{"formula": "intermetallic Ca2Ag4Ga3Al", "sg": "P-4m2", "xc": "r2SCAN", "n(Al 3p) per atom summed over filled states": 2.5, "occupied Al 3p band center relative to the Fermi level [eV]": -2.93}
{"formula": "Al5P3S3", "sg": "Pmm2", "xc": "r²SCAN shifted to the HSE06 gap", "refractive index in the long-wavelength limit": 2.41, "high-frequency relative permittivity": 5.79, "index of refraction at 589 nm": 2.52, "birefringence in the long-wavelength limit": 0.009, "birefringence at 589 nm": 0.011, "direct absorption onset at α = 1 μm⁻¹ [eV]": 3.97}
{"formula": "intermetallic Mg2Ru2Sn", "sg": "P4/mbm", "case": "119Sn Mössbauer parameters", "xc": "r2SCAN", "Sn isomer shift relative to CaSnO3 or SnO2 [mm/s]": 1.72, "nuclear quadrupole splitting of Sn [mm/s]": -2.73, "principal component of the electric field gradient at the tin site [×10²¹ V/m²]": 32.9, "Sn quadrupolar asymmetry parameter η_Q": 0.00}
{"formula": "intermetallic Ba2PtZn6Al", "sg": "R-3m", "xc": "r2SCAN", "average partial charge on barium by Bader partitioning [e]": 1.22, "average partial charge on platinum by Bader partitioning [e]": -1.36, "average partial charge on zinc by Bader partitioning [e]": -0.25, "average partial charge on aluminum by Bader partitioning [e]": 0.44}
{"formula": "LiMgPSe4", "sg": "I-4", "xc": "r²SCAN+rVV10", "closest P–Se contact distance [angstrom]": 2.21, "closest Li–Se contact distance [angstrom]": 2.52, "closest Mg–Se contact distance [angstrom]": 2.58}
{"formula": "magnesium palladium silicide MgPd2Si", "sg": "Pnma", "xc": "r2SCAN", "bandwidth of hyperbolic dispersion [eV]": 0.00, "avg. Im ε_inter for λ from 800 to 2500 nm": 35}
{"formula": "intermetallic Ag2Zn4Ga", "sg": "C2/m", "xc": "r2SCAN", "remark": "metallic, and in good metals electrons carry most of the heat", "B/G": 2.34, "longitudinal sound velocity [km/s]": 4.16, "speed of sound (transverse waves) [km/s]": 2.17, "Debye velocity [km/s]": 2.43, "T_D [K]": 287, "minimal lattice thermal conductivity (k_min) [W/(m K)]": 0.74}
{"formula": "C2H7O2N3", "sg": "P-1", "xc": "r²SCAN+rVV10 shifted to the HSE06 gap", "refractive index in the long-wavelength limit": 1.69, "high-frequency relative permittivity": 2.84, "index of refraction at 589 nm": 1.71, "birefringence in the long-wavelength limit": 0.279, "birefringence at 589 nm": 0.313, "Abbe no.": 36}
{"formula": "SrAg2GeS4", "sg": "I222", "xc": "HSE06", "calculated E_g (direct) [eV]": 1.66, "calculated band gap with SOC [eV]": 1.40, "expt.": "SrAg2GeS4 (tetragonal): band gap 1.73 eV"}
{"formula": "NaPtAlO4", "sg": "Imma", "xc": "r²SCAN+SOC", "valence-band spin-splitting energy [meV]": 0.00, "valence-band spin-splitting strength α_v [eV Å]": 0.00, "energy separation of the spin-split conduction bands [meV]": 0.00, "coefficient α of the linear-in-k spin splitting in the conduction band [eV Å]": 0.00}
{"formula": "potassium thallium lead oxide K3Tl3PbO8", "sg": "R-3m", "xc": "r2SCAN", "electron effective mass m_n* (density of states) [mₑ]": 0.36, "conduction band effective density of states N_c at 300 K [per cm³]": 5.5e+18, "gap to the next-higher conduction band [eV]": 2.41, "m_h* [mₑ]": 2.7, "m_h* (DOS) [mₑ]": 5.4, "300 K effective density of valence-band states N_V [per cm³]": 3.1e+20}
{"formula": "CsAmS4", "sg": "P4/nbm", "xc": "r²SCAN+rVV10", "on-site magnetic moment m_Am [μ_B]": 5.96, "on-site magnetic moment m_S [μ_B]": -0.05}